According to binary-encounter-Bethe (BEB) theory on G0W0 levels//ωB97X-D3(BJ), gaseous Ga(CH2tBu)Cl2 (name: dichloro(neopentyl)gallium) (remark: this method missed its lab check) has a peak total electron-impact ionisation cross-section of 23.6 Å². According to r2SCAN+rVV10, the initially bare amorphous InGaZnO4 surface at an adsorbed HCl coverage of 12.0 nm⁻² (surface area of 1.16 nm² per cell) (remark: a rebuilt layer, which a real surface needn't reach; one patch of a glass that a learned potential made) has a conduction band minimum of the slab's upper half relative to vacuum of -4.14 eV. At the ωB97M-V/C-PCM//B3LYP-D4 level, the breaking of the Nb-O bond in a cluster model of Nb2O5, NbO(OH)2-ONbO(OH)2, on reaction with OH⁻ in the aqueous phase (with 3 extra water molecules treated explicitly, 1 mol L⁻¹ etchant, via hydrolysis) (remark: this method missed its lab check; the change with temperature is unreliable; rough, as its top isn't a saddle; the metal has fewer neighbors than in many solids, so may react far more easily than its film; the metal may hold too few waters; ωB97M-V's barriers on metals are below measured ones; forms with a further bridge, which can be much lower, were left out) shows a log10 of the reaction rate per bond in 1/s from the Eyring equation at 80 °C with 1 M etchant of 9.0. At the HSE06//r2SCAN+rVV10 level, the reaction 1/2 I2(g) → I(surface) on I-adsorbed Si(100) (θ = 8.5 I/nm², clean starting surface: p(2×2), buckled dimers) (surface area of 1.18 nm² per cell) (remark: r2SCAN+rVV10 missed its lab check on metals; a rebuilt layer, which a real surface needn't reach) shows an integral reaction energy at this coverage, averaged from zero coverage of -1.19 eV and a mean energy change of the reaction on going from 6.8 nm⁻² to this coverage of 0.74 eV. According to r2SCAN with HSE06 band edges, the manganese interstitial in zinc-blende boron phosphide (remark: a lower state may be missing; such peaks were too low in GaN) has a free-to-bound emission peak (radiative hole capture, initial q = -1) of 1.38 eV. According to r2SCAN + one-dimensional multiphonon theory with HSE06 coupling, B on Si's site in HfSiO4 in I41/amd (net spin 1 μB at charge 0 and 0 μB at charge -1) (remark: from an extrapolated curve; near or past the s-wave limit, so it only shows fast capture; such values missed their lab check badly, and real capture can be far faster) has a direct non-radiative multiphonon capture cross-section for holes at 300 K, defect initially in charge state -1 of 5.2e-13 cm². According to TASK, N on C's site with added H near the interface of nitrided SiO2 on the polar faces of 4H-SiC (1.4 Å into 4H-SiC from interface 1, Si face (0001) of 4H-SiC against nitrided SiO2) (remark: one site in one model; shallow levels aren't counted; its depth differs with its charge) has an equilibrium charge state for EF = E_VBM of 4H-SiC of 2 e and a stable charge state at the CBM of 4H-SiC of -1 e. At the HSE06 on r2SCAN+rVV10 geometries level, La/V co-doped tetragonal HfO2 (P42/nmc) with 6.25% La and 6.25% V on the cation sites (σ = 0, single SQS configuration, Hf28La2V2O64) (remark: the same calculation in r2SCAN+rVV10 missed its lab check; the tetragonal cell is distorted, and is tetragonal only on average) shows a total energy difference with respect to the polar Pca2_1 polymorph of -26.4 meV per formula unit. According to rev-vdW-DF2, the reaction MoH(Cp)* → Mo(Cp)* + H* on Si-terminated Mo5Si3(110) (remark: this method puts whole depositions too far uphill) has a ΔE_rxn (species adsorbed separately) of -0.08 eV. According to TASK on r2SCAN+rVV10 geometries, an MFM capacitor at V = 0 (film: Pca21 Hf0.5Zr0.5O2 (001), both electrodes: IrO2 (100) with O termination) (8 cation planes thick, ordered alloy, rutile IrO2 strained to fit the film, abrupt single-domain model, polarization counted from cubic fluorite, with 1/2 O removed for each outermost cation at its top interface, polarized away from the top interface) (remark: not checked against measurements) has an out-of-plane electric field in the film (negative when opposite to the polarization) of -5.5 MV/cm. At the LDA level, HfO2:La (Pca2₁, 6.25% cation-site substitution, 1.56% of O sites vacant for charge balance) (in-plane lattice fixed to the polar phase's (001) plane at -2% biaxial strain, most stable orientation of this phase, one Hf30La2O63 special quasirandom structure) (remark: not checked against measurements) shows a calculated energy band gap (counting any defect levels) of 3.5 eV. At the DD-PBE0 on r2SCAN+rVV10 geometries level, perovskite NaTaO3 ((110) film at +2% biaxial strain, space group Pna21) (remark: not checked against measurements) shows a calculated energy band gap of 4.4 eV. At the r2SCAN on HSE06 geometries level, cobalt replacing silicon in zinc-blende Si0.5Ge0.5 (an ordered alloy, charge 0, spin 1/2, about C3v symmetry, nucleus: Ge with 4 Si at 2.39 to 2.40 Å, 6.05 Å from the atom with the most spin, mean of 3 alike) (remark: may be spin-contaminated) shows a ∫(ρ↑ − ρ↓) dV over the atom's Voronoi cell of 0.013 electrons. According to r2SCAN on HSE06 geometries, a pair made of the nitrogen interstitial and niobium replacing hafnium in monoclinic hafnium oxide in P2_1/c (charge -1, spin 1/2, about C1 symmetry, nucleus: Nb with 7 O at 2.00 to 2.33 Å and 1 N at 2.10 Å, part of the defect and with the most spin) (remark: not checked against measurements; this charge is never the stable one) has a ⁹³Nb NQCC of 66.8 MHz. At the HSE06+D3(BJ)//r2SCAN+rVV10 level, W_6 on hydroxylated α-Al2O3(0001) (15.3 bridging OH nm⁻²) (lowest total energy among the structures sampled, no cluster-surface reaction) (remark: the same calculation in r2SCAN+rVV10 missed its lab check; rests on an intact structure that is metastable against reacting with the surface) shows a binding energy per atom relative to free atoms (positive = bound) of 4.60 eV and an energy cost of dividing into two surface-bound clusters with 4 and 2 atoms of 6.32 eV. At the ωB97M-V/SMD//B3LYP-D4 level, the second intermediate in the aqueous cleavage of the Si-N bond of Si(OSiH3)2(NH2)-NHSiH3 (a cluster model of silicon oxynitride) by F⁻ with NH4⁺ (3 further explicit waters, etchant at 1 mol/L, its parts already together, associative path; at this point: adduct) shows a Si-N WBO (bond to leaving group) of 0.78, a partial charge on the central Si from IAO population analysis of 1.84 e, a leaving N atom charge (IAO) of -1.18 e and a Wiberg index of the Si–F bond just formed of 0.55. At the rev-vdW-DF2 level, a bilayer of boron phosphide on MoSSe (Se-Mo-S from the bottom) in AbA Bc stacking (site order bottom to top, uppercase = anion, coherently strained layers) (remark: not checked against measurements) shows a Δφ (electrostatic potential in vacuum, above minus below) of -506.7 mV, an interlayer shear mode frequency in the rigid-layer approximation of 28.7 cm-1 and a rigid-layer breathing mode frequency of 59.1 cm-1. According to r2SCAN with a full core hole, an O atom (neighbours Ga at 1.82 Å (which has 4 O), Ga at 1.88 Å (4 O), Ga at 2.04 Å (4 O); 2.3 Å from the defect) at an O vacancy (charge 0; the missing O was bonded to 3 Ga; nearest metals Ga at 1.5 Å, Ga at 1.6 Å, Ga at 2.2 Å, Ga at 3.5 Å and Ga at 3.9 Å) in amorphous oxide of In and Ga in the atomic ratio 1:5 (remark: such values missed their lab check; a learned potential made the glass) has an E_onset(with defect) − E_onset(without defect) for the same atom's O K-edge absorption of -0.32 eV and a defect-induced shift of the same atom's O K-edge absorption centroid of -0.35 eV. According to HSE06-D3(BJ)//r2SCAN+rVV10, the etch step (*Ge)GeH3 → *GeH + GeH2(g) (GeH2 leaving; once the site has reacted with 2 H2) on Ge(110) with a monolayer of H (one on each outermost Ge atom) (simulation cell of 1.36 nm²) (remark: its k-points omit Γ, so the gap may be too wide) has a calculated initial thin-slab band gap including surface states of 2.48 eV, a highest occupied level of the slab relative to the vacuum level before reaction of -5.16 eV and an E_LUMO (slab, before reaction, vs. vacuum) of -2.68 eV. At the r2SCAN-D4//rev-vdW-DF2 level, the sublimation Ag3(C5ClF6N2)3(s) → Ag3(C5ClF6N2)3(g) (C5ClF6N2 has SMILES FC(F)(F)c1n[n-]c(C(F)(F)F)c1Cl) (molecular crystal, space group Pbca, 8 formula units per primitive cell, an ordered model of a disordered crystal) (remark: the same calculation in rev-vdW-DF2 missed its lab check on differences between like compounds) shows a static-lattice sublimation energy of 199.4 kJ/mol, a ΔH_sub(298 K) estimated as ΔE_static − 2RT of 194.4 kJ/mol and a static sublimation energy (D4 dispersion term only) of 120.3 kJ/mol. At the RPBE on r2SCAN geometries level, silver replacing ruthenium in RuTi intermetallic in Pm-3m (rich limits from the elemental reference phases or the onset of spontaneous vacancy formation, neglecting secondary compound phases) (remark: not checked against measurements) shows a dissolution energy of Ag from bulk Ag (Ru-rich) of 2.43 eV and a dissolution energy of Ag from bulk Ag (Ti-rich) of 0.94 eV. According to r²SCAN, Ta on Ga's site in zinc-blende GaAs in F-43m (net spin 0 μB at charge +2 and 1 μB at charge +1) (remark: this method missed its lab check) has a trap level Et − Ev (2+/+) of 0.05 eV and a trap depth Ec − Et (2+/+) of 0.91 eV. At the HSE06 level, Al on Ti's site next to Ga on Ti's site in rutile TiO2 in P42/mnm (charge -1, spin 1/2, about C1 symmetry, nucleus: Ti with 6 O at 1.82 to 2.19 Å, 2.19 Å from the atom with the most spin) (remark: this charge is never the stable one) shows an atomic p spin population ρp (PAW sphere) of -0.002 electrons and a d-projected spin magnetization within the atom's PAW sphere of -0.015 electrons. At the ωB97M-V//ωB97X-D3(BJ) level, the gas-phase ion-pair formation e⁻ + LaH(tBu)2 → La(tBu)2⁺ + H⁻ + e⁻ (remark: not checked against measurements) shows a thermochemical threshold Eth(0 K) of 6.70 eV. At the r²SCAN level, AlN, layered hexagonal, buckling suppressed by constraint, cation-site dopants Mg (8.33%) and Zr (8.33%) (epitaxial constraint: wurtzite-phase (0001), biaxial strain +3%, single quasirandom configuration, Al40Mg4Zr4N48) (remark: not checked against measurements) shows a unit-cell edge length a of 3.273 angstrom and a c-axis lattice parameter of 4.350 angstrom. According to DD-PBE0 on HSE06 geometries, a pair made of oxygen replacing nitrogen and aluminum replacing boron in h-boron nitride (at the measured lattice, charge 0, spin 1/2, about Cs symmetry, nucleus: O with 2 B at 1.43 Å and 1 Al at 1.88 Å, part of the defect, 3.26 Å from the atom with the most spin) has a Fermi contact hyperfine coupling a_iso of ¹⁷O of -56.4 MHz, a ¹⁷O dipolar hyperfine coupling T (A∥ = a_iso + 2T) of -6.91 MHz, a ¹⁷O NQCC of -5.33 MHz and a ∫(ρ↑ − ρ↓) dV over the atom's Voronoi cell of 0.056 electrons. At the HISS level, Au on Hf's site in HfZrO4 in Pc (net spin 1 μB at charge -4 and 0 μB at charge -5, in a metastable form at charge -4) (remark: one charge is never the lowest (negative U); it has rearranged away from the named sites; an unsure charge correction; such barriers missed their lab check, and real ones can be far lower) shows an electron capture barrier Eb (classical, CCD, initial charge state q = -4) of 0.18 eV and a Marcus activation energy for electron capture by the defect in charge state -4 of 0.19 eV. According to r²SCAN, a Zn atom (bonded to 4 O; 3.75 Å from the defect) at an O vacancy (charge 0; the missing O was bonded to 2 Ga and 1 Zn; nearest metals Ga at 1.0 Å, Ga at 2.0 Å, Zn at 2.4 Å, Zn at 3.1 Å and Zn at 3.6 Å) in amorphous indium gallium zinc oxide with an atomic ratio of In:Ga:Zn = 1:3:6 (remark: not checked against measurements; a learned potential made the glass; with the core hole its sign may differ) has a Zn 1s binding energy shift without final-state effects, relative to the Zn average in the defect-free film of -0.54 eV and a Zn 1s BE shift (initial state only, same atom, defective minus pristine) of -0.31 eV. At the PBEsol level, adsorbed Pd cluster of size n = 6 on an isolated MoS2 monolayer with a 1/16 fraction of S vacancies in its top S plane (lowest total energy among the structures sampled, no cluster-surface reaction) (remark: the same calculation in r2SCAN+rVV10 missed its lab check) shows an E_f/atom, referenced to the bulk metal of 0.98 eV and a binding energy per atom relative to free atoms (positive = bound) of 3.47 eV. According to RPBE on rescaled r2SCAN geometries, a free-standing 1.27 nm diameter [110] nanowire of TaC in Fm-3m (36 atoms per repeat, as Ta18C18, in a competing spin state with moments of up to 0.14 μB that sum to 0.21 μB) (remark: functionals differ widely on its moments; its moments gain little, and may vanish with more k-points) has an energy per 36-atom cell relative to the nonmagnetic state of 0.002 eV. According to optB88-vdW//rev-vdW-DF2, H2O adsorbate on Ir(111) with a preadsorbed Me-amd density of 2.5 nm⁻² (1.61 nm² cell, Me-amd: N,N'-dimethylacetamidinate) (remark: the same calculation in rev-vdW-DF2 missed its lab check on clean surfaces; the clean surface's cell may differ in width; it binds differently on the clean surface) has an E_ads − E_ads(clean surface), positive if weaker of -0.10 eV. According to harmonic transition-state theory on rev-vdW-DF2, the reaction Ni(acac)2* → Ni(acac)* + acac* on Al/Ni-terminated NiAl(110) precovered with 3.0 C2H5 per nm² (1.64 nm² cell, acac: acetylacetonate) (remark: this method missed its lab check on clean surfaces' barriers; the path may rise further; only an estimate, as no saddle converged; may be too fast, as any rise to the separated fragments isn't counted) has a log10 kf(200 °C) in s⁻¹ of 8.2, a log10 kf(300 °C) in s⁻¹ of 8.8, a log10 kf(400 °C) in s⁻¹ of 9.2 and a log10 of the reactive sticking coefficient at 300 °C, neglecting site blocking by the layer of 0.0.